compound; space group; case; theory; remark; result
defect chalcopyrite In2HgSe4; -; holes; HSE06 + spin-orbit coupling; -; "Seebeck coefficient at 600 K (doping 1e+18 per cm³) 592 μV/K; Seebeck coefficient at 600 K (doping 1e+19 per cm³) 398 μV/K; Seebeck coefficient at 600 K (doping 1e+20 per cm³) 226 μV/K; Seebeck coefficient at 600 K (doping 1e+21 per cm³) 98 μV/K"
Bi2BaF12; P-1, #2; holes; r2SCAN + spin-orbit coupling; The holes are so heavy that they may hop rather than move in bands, which the calculation assumes; "Seebeck coefficient at 600 K (doping 1e+18 per cm³) 909 μV/K; Seebeck coefficient at 600 K (doping 1e+19 per cm³) 711 μV/K; Seebeck coefficient at 600 K (doping 1e+20 per cm³) 512 μV/K; Seebeck coefficient at 600 K (doping 1e+21 per cm³) 314 μV/K"
ZnP2; Pna21; holes; r2SCAN + spin-orbit coupling; -; "Seebeck coefficient at 600 K (doping 1e+18 per cm³) 698 μV/K; Seebeck coefficient at 600 K (doping 1e+19 per cm³) 501 μV/K; Seebeck coefficient at 600 K (doping 1e+20 per cm³) 310 μV/K; Seebeck coefficient at 600 K (doping 1e+21 per cm³) 153 μV/K"
C6H6CuN5; Pmmn, #59; holes; HSE06 + spin-orbit coupling; -; "Seebeck coefficient at 600 K (doping 1e+18 per cm³) 782 μV/K; Seebeck coefficient at 600 K (doping 1e+19 per cm³) 583 μV/K; Seebeck coefficient at 600 K (doping 1e+20 per cm³) 385 μV/K; Seebeck coefficient at 600 K (doping 1e+21 per cm³) 184 μV/K"
AgYBaTeSe2; Cmcm, #63; CB electrons; r2SCAN + spin-orbit coupling; -; "Seebeck coefficient at 600 K (doping 1e+18 per cm³) -571 μV/K; Seebeck coefficient at 600 K (doping 1e+19 per cm³) -374 μV/K; Seebeck coefficient at 600 K (doping 1e+20 per cm³) -185 μV/K; Seebeck coefficient at 600 K (doping 1e+21 per cm³) -55 μV/K"
β-Al2TiO5; Cmcm; electrons; r2SCAN + spin-orbit coupling; -; "Seebeck coefficient at 600 K (doping 1e+18 per cm³) -735 μV/K; Seebeck coefficient at 600 K (doping 1e+19 per cm³) -537 μV/K; Seebeck coefficient at 600 K (doping 1e+20 per cm³) -342 μV/K; Seebeck coefficient at 600 K (doping 1e+21 per cm³) -172 μV/K"
rock-salt InN; -; CB electrons; r2SCAN + spin-orbit coupling; The undoped crystal's own electrons and holes change the coefficient by 10 μV/K or more up to 10¹⁸ per cm³ at 600 K and up to 10¹⁹ at 900 K, and the second set's often at heavier doping and lower temperature too. Those values hang on the gap, and on giving electrons and holes the same relaxation time. r2SCAN usually makes a gap too narrow. HSE06 gives these bands a gap of 0.96 eV; "Seebeck coefficient at 600 K (doping 1e+18 per cm³) -176 μV/K; Seebeck coefficient at 600 K (doping 1e+19 per cm³) -115 μV/K"
AgYCaSe3; P2_1/m, #11; CB electrons; r2SCAN + spin-orbit coupling; The undoped crystal's own electrons and holes change the coefficient by 10 μV/K or more up to 10¹⁸ per cm³ at 900 K, and the second set's often at heavier doping and lower temperature too. Those values hang on the gap, and on giving electrons and holes the same relaxation time. r2SCAN usually makes a gap too narrow. HSE06 gives these bands a gap of 1.52 eV; "Seebeck coefficient at 600 K (doping 1e+18 per cm³) -509 μV/K; Seebeck coefficient at 600 K (doping 1e+19 per cm³) -313 μV/K; Seebeck coefficient at 600 K (doping 1e+20 per cm³) -136 μV/K"
Sr3P3N7; P2/c, #13; holes; r2SCAN + spin-orbit coupling; -; "Seebeck coefficient at 600 K (doping 1e+18 per cm³) 723 μV/K; Seebeck coefficient at 600 K (doping 1e+19 per cm³) 524 μV/K; Seebeck coefficient at 600 K (doping 1e+20 per cm³) 326 μV/K; Seebeck coefficient at 600 K (doping 1e+21 per cm³) 133 μV/K"
GaAgTeSe; I2_12_12_1, #24; holes; HSE06 + spin-orbit coupling; -; "Seebeck coefficient at 600 K (doping 1e+18 per cm³) 559 μV/K; Seebeck coefficient at 600 K (doping 1e+19 per cm³) 366 μV/K; Seebeck coefficient at 600 K (doping 1e+20 per cm³) 196 μV/K; Seebeck coefficient at 600 K (doping 1e+21 per cm³) 79 μV/K"
BeMgSe2; Cm, #8; holes; r2SCAN + spin-orbit coupling; -; "Seebeck coefficient at 600 K (doping 1e+18 per cm³) 625 μV/K; Seebeck coefficient at 600 K (doping 1e+19 per cm³) 428 μV/K; Seebeck coefficient at 600 K (doping 1e+20 per cm³) 243 μV/K; Seebeck coefficient at 600 K (doping 1e+21 per cm³) 106 μV/K"
In2Ba3O5Te; P4/mmm, #123; CB electrons; HSE06 + spin-orbit coupling; -; "Seebeck coefficient at 600 K (doping 1e+18 per cm³) -333 μV/K; Seebeck coefficient at 600 K (doping 1e+19 per cm³) -202 μV/K; Seebeck coefficient at 600 K (doping 1e+20 per cm³) -66 μV/K"
ilmenite-type AgSbO3; -; CB electrons; r2SCAN + spin-orbit coupling; The undoped crystal's own electrons and holes change the coefficient by 10 μV/K or more up to 10¹⁸ per cm³ at 600 K and up to 10¹⁹ at 900 K, and the second set's often at heavier doping and lower temperature too. Those values hang on the gap, and on giving electrons and holes the same relaxation time. r2SCAN usually makes a gap too narrow. HSE06 gives these bands a gap of 1.79 eV; "Seebeck coefficient at 600 K (doping 1e+18 per cm³) -394 μV/K; Seebeck coefficient at 600 K (doping 1e+19 per cm³) -220 μV/K; Seebeck coefficient at 600 K (doping 1e+20 per cm³) -75 μV/K"
ZnMg3Te4; P-43m, #215; CB electrons; HSE06 + spin-orbit coupling; -; "Seebeck coefficient at 600 K (doping 1e+18 per cm³) -431 μV/K; Seebeck coefficient at 600 K (doping 1e+19 per cm³) -243 μV/K; Seebeck coefficient at 600 K (doping 1e+20 per cm³) -95 μV/K"
Ba5TeSe4; Immm, #71; holes; HSE06 + spin-orbit coupling; -; "Seebeck coefficient at 600 K (doping 1e+18 per cm³) 619 μV/K; Seebeck coefficient at 600 K (doping 1e+19 per cm³) 423 μV/K; Seebeck coefficient at 600 K (doping 1e+20 per cm³) 239 μV/K; Seebeck coefficient at 600 K (doping 1e+21 per cm³) 93 μV/K"
RhAsP; P2_1/c, #14; holes; HSE06 + spin-orbit coupling; -; "Seebeck coefficient at 600 K (doping 1e+18 per cm³) 570 μV/K; Seebeck coefficient at 600 K (doping 1e+19 per cm³) 374 μV/K; Seebeck coefficient at 600 K (doping 1e+20 per cm³) 187 μV/K; Seebeck coefficient at 600 K (doping 1e+21 per cm³) 78 μV/K"
BeGeP2; I-42d, #122; CB electrons; HSE06 + spin-orbit coupling; -; "Seebeck coefficient at 600 K (doping 1e+18 per cm³) -555 μV/K; Seebeck coefficient at 600 K (doping 1e+19 per cm³) -360 μV/K; Seebeck coefficient at 600 K (doping 1e+20 per cm³) -186 μV/K; Seebeck coefficient at 600 K (doping 1e+21 per cm³) -79 μV/K"
Al2Ca2O5; Fmmm, #69; holes; r2SCAN + spin-orbit coupling; -; "Seebeck coefficient at 600 K (doping 1e+18 per cm³) 651 μV/K; Seebeck coefficient at 600 K (doping 1e+19 per cm³) 452 μV/K; Seebeck coefficient at 600 K (doping 1e+20 per cm³) 254 μV/K; Seebeck coefficient at 600 K (doping 1e+21 per cm³) 74 μV/K"
NiNb2Se2S4; C2/m, #12; CB electrons; r2SCAN + spin-orbit coupling; The undoped crystal's own electrons and holes change the coefficient by 10 μV/K or more up to 10²¹ per cm³ at 300 K, up to 10²¹ at 600 K and up to 10²¹ at 900 K, and the second set's often at heavier doping and lower temperature too. Those values hang on the overlap, and on giving electrons and holes the same relaxation time. r2SCAN can close a real gap. HSE06 gives these bands no gap; "Seebeck coefficient at 600 K (doping 1e+18 per cm³) -12 μV/K; Seebeck coefficient at 600 K (doping 1e+19 per cm³) -12 μV/K; Seebeck coefficient at 600 K (doping 1e+20 per cm³) -11 μV/K; Seebeck coefficient at 600 K (doping 1e+21 per cm³) -2 μV/K"
Bi2Te2Se; P2_1/m, #11; holes; r2SCAN + spin-orbit coupling; The undoped crystal's own electrons and holes change the coefficient by 10 μV/K or more up to 10¹⁹ per cm³ at 300 K, up to 10²⁰ at 600 K and up to 10²¹ at 900 K, and the second set's often at heavier doping and lower temperature too. Those values, of which some even have their sign reversed, hang on the gap, and on giving electrons and holes the same relaxation time. r2SCAN usually makes a gap too narrow. HSE06 gives these bands a gap of 0.17 eV; "Seebeck coefficient at 600 K (doping 1e+18 per cm³) -133 μV/K; Seebeck coefficient at 600 K (doping 1e+19 per cm³) -112 μV/K; Seebeck coefficient at 600 K (doping 1e+20 per cm³) 98 μV/K; Seebeck coefficient at 600 K (doping 1e+21 per cm³) 93 μV/K"
CaPdB2O6; R-3, #148; holes; r2SCAN + spin-orbit coupling; -; "Seebeck coefficient at 600 K (doping 1e+18 per cm³) 820 μV/K; Seebeck coefficient at 600 K (doping 1e+19 per cm³) 621 μV/K; Seebeck coefficient at 600 K (doping 1e+20 per cm³) 423 μV/K; Seebeck coefficient at 600 K (doping 1e+21 per cm³) 226 μV/K"
half-Heusler FeTaSb; -; holes; r2SCAN + spin-orbit coupling; The undoped crystal's own electrons and holes change the coefficient by 10 μV/K or more up to 10¹⁸ per cm³ at 900 K, and the second set's often at heavier doping and lower temperature too. Those values hang on the gap, and on giving electrons and holes the same relaxation time. HSE06 gives these bands a gap of 1.57 eV; "Seebeck coefficient at 600 K (doping 1e+18 per cm³) 755 μV/K; Seebeck coefficient at 600 K (doping 1e+19 per cm³) 557 μV/K; Seebeck coefficient at 600 K (doping 1e+20 per cm³) 361 μV/K; Seebeck coefficient at 600 K (doping 1e+21 per cm³) 181 μV/K"
Ni2In-type CaH2; P6_3/mmc, #194; CB electrons; HSE06 + spin-orbit coupling; -; "Seebeck coefficient at 600 K (doping 1e+18 per cm³) -610 μV/K; Seebeck coefficient at 600 K (doping 1e+19 per cm³) -413 μV/K; Seebeck coefficient at 600 K (doping 1e+20 per cm³) -222 μV/K; Seebeck coefficient at 600 K (doping 1e+21 per cm³) -74 μV/K"
tetragonal HfO2; -; holes; HSE06 + spin-orbit coupling; -; "Seebeck coefficient at 600 K (doping 1e+18 per cm³) 860 μV/K; Seebeck coefficient at 600 K (doping 1e+19 per cm³) 662 μV/K; Seebeck coefficient at 600 K (doping 1e+20 per cm³) 464 μV/K; Seebeck coefficient at 600 K (doping 1e+21 per cm³) 270 μV/K"
C16H20FeN14S2; P-1; holes; r2SCAN + spin-orbit coupling; The holes are so heavy that they may hop rather than move in bands, which the calculation assumes; "Seebeck coefficient at 600 K (doping 1e+18 per cm³) 786 μV/K; Seebeck coefficient at 600 K (doping 1e+19 per cm³) 588 μV/K; Seebeck coefficient at 600 K (doping 1e+20 per cm³) 389 μV/K; Seebeck coefficient at 600 K (doping 1e+21 per cm³) 189 μV/K"
InSb3S6; P2_1/m, #11; holes; HSE06 + spin-orbit coupling; -; "Seebeck coefficient at 600 K (doping 1e+18 per cm³) 687 μV/K; Seebeck coefficient at 600 K (doping 1e+19 per cm³) 489 μV/K; Seebeck coefficient at 600 K (doping 1e+20 per cm³) 291 μV/K; Seebeck coefficient at 600 K (doping 1e+21 per cm³) 107 μV/K"
RbC8; Fddd, #70; holes; HSE06 + spin-orbit coupling; -; "Seebeck coefficient at 600 K (doping 1e+18 per cm³) -11 μV/K; Seebeck coefficient at 600 K (doping 1e+19 per cm³) -11 μV/K; Seebeck coefficient at 600 K (doping 1e+20 per cm³) -11 μV/K; Seebeck coefficient at 600 K (doping 1e+21 per cm³) -12 μV/K"
LiSr3TaO6; R-3c; holes; HSE06 + spin-orbit coupling; -; "Seebeck coefficient at 600 K (doping 1e+18 per cm³) 799 μV/K; Seebeck coefficient at 600 K (doping 1e+19 per cm³) 601 μV/K; Seebeck coefficient at 600 K (doping 1e+20 per cm³) 403 μV/K; Seebeck coefficient at 600 K (doping 1e+21 per cm³) 209 μV/K"
InOCl; Pmmn, #59; holes; r2SCAN + spin-orbit coupling; -; "Seebeck coefficient at 600 K (doping 1e+18 per cm³) 795 μV/K; Seebeck coefficient at 600 K (doping 1e+19 per cm³) 597 μV/K; Seebeck coefficient at 600 K (doping 1e+20 per cm³) 398 μV/K; Seebeck coefficient at 600 K (doping 1e+21 per cm³) 201 μV/K"
Mo2WSe4S2; P3m1, #156; CB electrons; HSE06 + spin-orbit coupling; -; "Seebeck coefficient at 600 K (doping 1e+18 per cm³) -513 μV/K; Seebeck coefficient at 600 K (doping 1e+19 per cm³) -315 μV/K; Seebeck coefficient at 600 K (doping 1e+20 per cm³) -126 μV/K; Seebeck coefficient at 600 K (doping 1e+21 per cm³) -66 μV/K"
ScY2LaSe6; R3, #146; holes; HSE06 + spin-orbit coupling; -; "Seebeck coefficient at 600 K (doping 1e+18 per cm³) 599 μV/K; Seebeck coefficient at 600 K (doping 1e+19 per cm³) 404 μV/K; Seebeck coefficient at 600 K (doping 1e+20 per cm³) 228 μV/K; Seebeck coefficient at 600 K (doping 1e+21 per cm³) 101 μV/K"
HfCaO3; R-3c, #167; holes; r2SCAN + spin-orbit coupling; -; "Seebeck coefficient at 600 K (doping 1e+18 per cm³) 697 μV/K; Seebeck coefficient at 600 K (doping 1e+19 per cm³) 501 μV/K; Seebeck coefficient at 600 K (doping 1e+20 per cm³) 319 μV/K; Seebeck coefficient at 600 K (doping 1e+21 per cm³) 197 μV/K"